Within PBEsol (partly with r2SCAN force constants) + T-matrix, Cd on Si's site in 4H-SiC [P63mc] (4H polytype, hexagonal (h) Si site, charge -2) (remark: not checked against measurements; the defect's scattering is probably a little low; a weak resonance can come from the cell's size; from a small supercell, whose images affect the defect strongly) is found to have a frequency of resonant phonon scattering of 3.9 THz.